orthorhombic Ag1 Hf1 S4 Sc1 in Imma by PET-OMat-S (machine-learned potential) => Voigt–Reuss–Hill shear modulus 24.49 GPa, Young's modulus (Voigt–Reuss–Hill average) 65.78 GPa, maximum zone-centre phonon frequency ω_max of the modelled cell 353.7 cm⁻¹, Poisson's ratio νH in the Hill approximation 0.343, vL (polycrystal) 4.561 km/s, transverse wave speed cT in a polycrystalline solid 2.228 km/s
TaNb4Mn5 in P4/mmm by PET-OMat-S (machine-learned potential) => Voigt–Reuss–Hill shear modulus 91.60 GPa, Young's modulus (Voigt–Reuss–Hill average) 240.2 GPa, second-order elastic constant C11 395.0 GPa, second-order elastic constant C12 121.4 GPa, second-order elastic constant C13 121.1 GPa, second-order elastic constant C33 393.4 GPa
triclinic Al1 Ga1 Mg1 S1 Se2 Te1 in P1 by PET-MAD-S 1.6 (machine-learned potential) => Voigt–Reuss–Hill shear modulus 20.67 GPa, Young's modulus (Voigt–Reuss–Hill average) 52.22 GPa, maximum zone-centre phonon frequency ω_max of the modelled cell 406.4 cm⁻¹, mixing energy relative to MgGaAlSe2Te2 and MgGaAlSe2S2 in the C2 structure 9.841 meV/atom, Poisson's ratio νH in the Hill approximation 0.263, vL (polycrystal) 4.040 km/s
monoclinic Pb6 S8 Se1 Sn6 Te3 in Cm by PET-OMAD-S (machine-learned potential) => Voigt–Reuss–Hill shear modulus 24.26 GPa, Young's modulus (Voigt–Reuss–Hill average) 62.61 GPa, maximum zone-centre phonon frequency ω_max of the modelled cell 214.5 cm⁻¹, mixing energy relative to Pb3Sn3S4Se2 and Pb3Sn3S4Te2 in the P3m1 structure 2.957 meV/atom, Poisson's ratio νH in the Hill approximation 0.290, vL (polycrystal) 3.440 km/s